Calculated properties

- rhombohedral aluminium antimonate in R32: HSE06 computed E_gap 3.72 eV